First-principles data

With DFT-HSE06, we obtain for C$_{8}$H$_{6}$Br$_{2}$CdN$_{4}$ in Cmcm a calculated least direct gap of 2.79 eV and a calculated band gap with spin-orbit coupling of 2.74 eV. With DFT-HSE06, we obtain for AmRbS$_{2}$ in P6$_{3}$/mmc a calculated least direct gap of 2.03 eV. With GW (G0W0@r²SCAN), we obtain for Sr$_{7}$ZrB$_{6}$O$_{18}$ in R$\bar{3}$ a calculated least direct gap of 7.16 eV, a quasiparticle weight at valence top of 0.79, a quasiparticle weight at conduction bottom of 0.83, a calculated band gap with spin-orbit coupling of 7.15 eV and a calculated least direct gap with spin-orbit coupling of 7.16 eV. Calculations on Ti(TeO3)2 in P21/c with DFT-HSE06 yield a calculated least direct gap of 4.07 eV, a calculated band gap with spin-orbit coupling of 4.02 eV and a calculated least direct gap with spin-orbit coupling of 4.05 eV. Calculations on TlK$_{2}$RbBr$_{4}$ in P2/m with DFT-HSE06 yield a calculated least direct gap of 4.70 eV, a calculated band gap with spin-orbit coupling of 4.39 eV and a calculated least direct gap with spin-orbit coupling of 4.44 eV. Calculations on TaAsO$_{4}$ in Pnna with DFT-HSE06 yield a calculated least direct gap of 4.37 eV, a calculated band gap with spin-orbit coupling of 4.26 eV and a calculated least direct gap with spin-orbit coupling of 4.36 eV. With DFT-HSE06, we obtain for LuLi$_{3}$P$_{2}$ in P$\bar{3}$m1 a calculated least direct gap of 2.01 eV and a calculated band gap with spin-orbit coupling of 0.80 eV. Calculations on C$_{20}$H$_{22}$F$_{4}$O$_{6}$S$_{2}$ in C2 with DFT-HSE06 yield a calculated least direct gap of 5.26 eV and a calculated band gap with spin-orbit coupling of 5.24 eV.